Computed values

| formula | space group | system | functional | theoretical lowest direct bandgap [eV] |
|---|---|---|---|---|
| Li16Sb2N8O | R-3 | at 3 GPa | PBE0@PBE | 4.425 |